Formula & Space group & Functional & Result \\
\hline
Rh-Pt-Al compound RhPtAl$_{2}$ & No. 123 & HSE03 & calculated electronic band gap 0.0 eV \\
hafnium titanium germanide HfTiGe & No. 46 & optB88-vdW & heat of formation -0.5 eV per atom \\
Mo-Ag-Pt compound MoAgPt & No. 107 & r2SCAN & room-temperature resistivity 23 micro-ohm cm \\
tungsten titanium molybdenum selenide W$_{2}$TiMoSe$_{8}$ & No. 25 & LDA & cell volume per atom 20 Å^3/atom \\